Computed values

Ca3Sn2O7 (space group Cmcm) by r²SCAN -> effective mass of electrons 0.43 m_0
ordered Ba0.5Sr0.5TiO3 (space group Cm), under +4.5% shear between [100] and [010] by PBEsol -> ΔE vs. the undeformed cell 3.537 meV atom⁻¹, shearing stress 2.407 GPa
AgCu2Al (space group Imm2) by PBEsol -> cell volume per atom 13 Å³/atom
VTaSe4 (space group P-6m2), +0.8% biaxial strain in the (0001) plane by r²SCAN -> D(E) averaged from about 0.2 eV below to about 0.2 eV above EF 0.480 states/eV per atom, spin polarisation near the Fermi level 17.13 %, maximum local spin moment 1.166 Bohr magnetons
NbTiSe4 (space group Pmn21) by MACE-MPA-0 (machine-learned potential) -> cell volume per atom 22 Å³/atom
MgIrP2 (space group R3m) by PBE -> D(E) averaged from about 0.2 eV below to about 0.2 eV above EF 0.495 states/eV per atom, mean Fermi speed 5.030 10⁵ m/s
1T-SnSe2 (space group P-3m1), under +1.5% shear between [1-100] and [11-20] by LDA -> ΔE vs. the undeformed cell 0.665 meV atom⁻¹, shearing stress 0.580 GPa
ordered Al0.75In0.25P (space group P-43m), biaxially strained by +0.5% in the (001) plane by PBEsol -> crystallographic density Dx 3.062 g/cm3, mean nearest-neighbour (NN) spacing 2.399 Å, shortest Al–neighbor distance in the first coordination shell 2.382 Å, first-shell Al bond distance (max.) 2.382 Å, out-of-plane strain normal to (001) -0.529 %
rock-salt VC by PBE -> D(E) averaged from about 0.2 eV below to about 0.2 eV above EF 0.573 states/eV per atom, mean Fermi speed 4.611 10⁵ m/s
CuPt-ordered Ga0.5Al0.5As by GLLB-SC -> mh* (harmonic average over directions) 0.181 m_0
CdSbSnBr (space group Pmmn) by PBEsol+SOC (remark: doubtful: it includes the strain energy of another functional's geometry) -> enthalpy of formation -0.3 eV/atom
AlCu (space group P4/mmm) by PBEsol -> lowest q = 0 optical phonon frequency ν_opt (minus sign if imaginary) 233.6 cm⁻¹
NbF5 (space group I4/m), on the lattice of BiF5 by PBE+D3(BJ) -> elastic stiffness coefficient c33 122.4 GPa, elastic stiffness coefficient c44 12.75 GPa, polycrystalline Poisson's ratio ν (Hill average) 0.128
NiCu5Al2 (space group R-3m), biaxially strained by -2% in the (11-20) plane by EAM (force field) -> cell volume per atom 13 Å³/atom
TaWN2 (space group P-6m2) by PBEsol -> D(E) averaged from about 0.2 eV below to about 0.2 eV above EF 0.398 states/eV per atom, mean Fermi speed 5.828 10⁵ m/s
cinnabar-type HgSe by PBEsol -> effective mass of electrons 1.18 m_0; vs measured: HgSe (F-43m): electron mass 0.03 m_e (density-of-states)
NaY2FeO6 (space group R-3) by LDA -> maximum local spin moment 2.486 Bohr magnetons
CoNi3GeSi3 (space group Pm), constrained to the PdNi3GeSi3 lattice by r²SCAN -> D(E) averaged from about 0.2 eV below to about 0.2 eV above EF 0.296 states/eV per atom
Hf2CrN3 (space group C2/m), C2/m order by PBEsol -> cell volume per atom 10 Å³/atom
GaSbP6 (space group R3m) by MS2 -> D(E) averaged from about 0.2 eV below to about 0.2 eV above EF 0.183 states/eV per atom
SnSi2Ge3 (space group I-4m2), biaxially strained by +3% in the (001) plane by PBEsol -> lowest q = 0 optical phonon frequency ν_opt (minus sign if imaginary) 61.22 cm⁻¹
CrReO6 (space group P4mm) by PET-OMat-S (machine-learned potential) (remark: doubtful: it relaxed to a cell whose proportions differ from the given one's by over 8%) -> Voigt–Reuss–Hill shear modulus 32.51 GPa, polycrystalline Young's modulus (Hill) 78.16 GPa, elastic stiffness coefficient c11 219.8 GPa, elastic stiffness coefficient c12 86.51 GPa, elastic stiffness coefficient c13 17.97 GPa, elastic stiffness coefficient c33 10.62 GPa
Mo3SnS5Se3 (space group P3m1) by PET-OMAD-S+D3(BJ) (machine-learned potential) -> lowest q = 0 optical phonon frequency ν_opt (minus sign if imaginary) 22.15 cm⁻¹
B2PN (space group P-4m2), constrained to the B2AsN lattice by PBEsol (remark: without LO-TO splitting) -> highest optical phonon frequency at Γ 834 cm⁻¹